Computed values

Within r2SCAN, Ti₂IrAuAl₂ (space group P6̄m2) is found to have an energy of formation of -0.7 eV/atom.

Within r2SCAN, Y₆Pd₁₃Al₄ (space group Im3̄m) is found to have an energy of formation of -1.0 eV/atom.

Within r2SCAN, Hf₂Ni₃Al₅ (space group Cmc2₁) is found to have an energy of formation of -0.6 eV/atom.

C28H37N3O9 (space group P1) was studied in r2SCAN+rVV10, where its energy of formation equals -0.3 eV/atom.

Cs2Nd2US6 (space group C2/m) was studied in r2SCAN+rVV10, where its energy of formation equals -2.0 eV/atom.

NdMoO₄Cl (space group Pbam) was studied in r2SCAN, where its energy of formation equals -2.7 eV/atom.

MnSnF₄ (space group I4₁md) was studied in r2SCAN+U, where its energy of formation equals -2.6 eV/atom.

Within r2SCAN, Y₅MgRh₆ (space group Immm) is found to have an energy of formation of -0.8 eV/atom.

Within r2SCAN, Hf₃Co₈In (space group P3m1) is found to have an energy of formation of -0.2 eV/atom.

C₇H₆CuMo₂N₄O₇ (space group P1̄) was studied in r2SCAN+rVV10, where its energy of formation equals -0.7 eV/atom.

Within r2SCAN, Mg₂RhAu (space group P4/mmm) is found to have an energy of formation of -0.6 eV/atom.

Within r2SCAN, SrZn₂Sn₂ (space group C2/m) is found to have an energy of formation of -0.4 eV/atom.

Pd₆Au₃Te (space group P2₁/m) was studied in r2SCAN, where its energy of formation equals -0.2 eV/atom.

CaPbCrCl6 (space group Cc) was studied in r2SCAN+U+rVV10, where its energy of formation equals -1.8 eV/atom.

Pd₄Zn₂InSn (space group P4/mmm) was studied in r2SCAN, where its energy of formation equals -0.5 eV/atom.

Within r2SCAN, Sc4V2Sn3C3 (space group C2/c) is found to have an energy of formation of -0.7 eV/atom.

Pt9InAl2 (space group P4/mmm) was studied in r2SCAN, where its energy of formation equals -0.6 eV/atom.

Sr₂YIn₃ (space group Cmmm) was studied in r2SCAN, where its energy of formation equals -0.6 eV/atom.

Within r2SCAN, Pd₅In₂Ga (space group Pbam) is found to have an energy of formation of -0.6 eV/atom.

Within r2SCAN, TiTaSn (space group I4/mmm) is found to have an energy of formation of -0.2 eV/atom.

LaCeGe₄ (space group I4̄m2) was studied in r2SCAN, where its energy of formation equals -0.7 eV/atom.

Within r2SCAN+U, Na₃Fe₂PdO₆ (space group C2/m) is found to have an energy of formation of -1.6 eV/atom.

ScMo2 (space group Fd-3m) was studied in r2SCAN, where its energy of formation equals 0.0 eV/atom.

Ba₂CaAg₂CuF₁₄ (space group C2/c) was studied in r2SCAN, where its energy of formation equals -2.7 eV/atom.